Computed values

monoclinic BiZnVO5 (space group P21/c); DFT-r2SCAN; electron occupation of the 3d subshell per vanadium atom 3.0; occupied V 3d band center relative to the valence band maximum -3.31 eV; electron occupation of the 2p subshell per oxygen atom 4.9; occupied O 2p band center relative to the valence band maximum -2.45 eV
orthorhombic ScNiGa4 (space group Cmcm); DFT-r2SCAN; electron occupation of the 3d subshell per scandium atom 1.9; barycentre of the filled part of the Sc 3d band referenced to the Fermi energy -2.27 eV; electron occupation of the 3d subshell per nickel atom 8.9; barycentre of the filled part of the Ni 3d band referenced to the Fermi energy -2.49 eV; electron occupation of the 4s subshell per gallium atom 1.1; barycentre of the filled part of the Ga 4s band referenced to the Fermi energy -6.79 eV
orthorhombic PdCu3Au2 (space group Cmmm); DFT-r2SCAN; electron occupation of the 4d subshell per palladium atom 9.5; barycentre of the filled part of the Pd 4d band referenced to the Fermi energy -2.72 eV; electron occupation of the 3d subshell per copper atom 9.8; barycentre of the filled part of the Cu 3d band referenced to the Fermi energy -2.41 eV; electron occupation of the 5d subshell per gold atom 9.7; barycentre of the filled part of the Au 5d band referenced to the Fermi energy -4.87 eV
tetragonal TbCo9Si2 (space group I41/amd); DFT-r2SCAN; electron occupation of the 5d subshell per terbium atom 2.3; barycentre of the filled part of the Tb 5d band referenced to the Fermi energy -2.78 eV; electron occupation of the 3d subshell per cobalt atom 7.8; barycentre of the filled part of the Co 3d band referenced to the Fermi energy -2.56 eV; electron occupation of the 3p subshell per silicon atom 3.2; barycentre of the filled part of the Si 3p band referenced to the Fermi energy -4.78 eV
tetragonal Nb2Mn5AlB2 (space group P4/mbm); DFT-r2SCAN; electron occupation of the 2p subshell per boron atom 2.7; barycentre of the filled part of the B 2p band referenced to the Fermi energy -4.00 eV
orthorhombic Hf4Ni3Pt (space group Pmm2); DFT-r2SCAN; electron occupation of the 5d subshell per hafnium atom 3.1; barycentre of the filled part of the Hf 5d band referenced to the Fermi energy -2.55 eV; electron occupation of the 3d subshell per nickel atom 8.8; barycentre of the filled part of the Ni 3d band referenced to the Fermi energy -2.39 eV; electron occupation of the 5d subshell per platinum atom 8.8; barycentre of the filled part of the Pt 5d band referenced to the Fermi energy -4.57 eV
monoclinic NbV2W3 (space group C2/m); DFT-r2SCAN; electron occupation of the 4d subshell per niobium atom 4.4; barycentre of the filled part of the Nb 4d band referenced to the Fermi energy -2.04 eV; electron occupation of the 3d subshell per vanadium atom 3.9; barycentre of the filled part of the V 3d band referenced to the Fermi energy -1.34 eV; electron occupation of the 5d subshell per tungsten atom 5.0; barycentre of the filled part of the W 5d band referenced to the Fermi energy -2.48 eV
orthorhombic Lu3Ru2Ge3 (space group Cmcm); DFT-r2SCAN; electron occupation of the 4s subshell per germanium atom 1.3; barycentre of the filled part of the Ge 4s band referenced to the Fermi energy -9.13 eV; electron occupation of the 4p subshell per germanium atom 2.9; barycentre of the filled part of the Ge 4p band referenced to the Fermi energy -3.19 eV